Computed values

When C6In4Te5 in R3m, no. 160 is calculated with r2SCAN+rVV10, the net spin moment is 0.00 μB/atom.
When Na4O5Te in I4/m, no. 87 is calculated with DFT-r2SCAN, the net spin moment is 0.00 μB/atom.
We ran DFT-r2SCAN on PtSnO4 in I41md and found that its net spin moment is 0.00 μB/atom.
When LiCo4GaO8 in F-43m is calculated with r2SCAN+U, the net spin moment is 0.00 μB/atom.
We ran r2SCAN+rVV10 on AlAs4GaHgSi in Pc, no. 7 and found that its net spin moment is 0.00 μB/atom.
When In4MnO8Zn in F-43m, no. 216 is calculated with r2SCAN+U, the net spin moment is 0.00 μB/atom.
When oP10-chromium tetraboride is calculated with DFT-r2SCAN, the net spin moment is 0.00 μB/atom.
When CuK2O7V2 in P-421m, no. 113 is calculated with r2SCAN+rVV10, the net spin moment is 0.00 μB/atom.
When BaAgTiSbO6 in F-43m is calculated with DFT-r2SCAN, the net spin moment is 0.00 μB/atom.
When SnSb4As3 in R3m is calculated with DFT-r2SCAN, the net spin moment is 0.00 μB/atom.
We ran r2SCAN+rVV10 on Li2S3SeV2 in Pmc21, no. 26 and found that its net spin moment is 0.00 μB/atom.
When AgCsIn2Te4 in P3121, no. 152 is calculated with DFT-r2SCAN, the net spin moment is 0.00 μB/atom.